Simulation summary

According to PBEsol, LaSF (lanthanum fluorosulfide) (R-3m, No. 166) has a formation energy of -3.03 eV per atom.
At the rVV10 level, ZrPt2S4Se2 (Cm) shows a bulk elastic modulus of 41 GPa.
At the HISS level, CuBO2 (I-42d) shows a theoretical smallest direct gap of 4.211 eV.
At the PBEsol level, Cs₂KRbSeS (I2₁2₁2₁, No. 24) shows a direction-averaged hole mass m_h (harmonic mean) of 2.060 mₑ, a G_VRH of 5.63 GPa, a VRH Young's modulus of 15.10 GPa, a maximum zone-centre vibrational frequency of the computational cell of 155.6 cm^-1, an E_mix (ref. Cs₂KRbS₂ and Cs₂KRbSe₂, both P-4m2) of 2.024 meV atom⁻¹ and a Voigt-Reuss-Hill Poisson ratio ν_VRH of 0.340.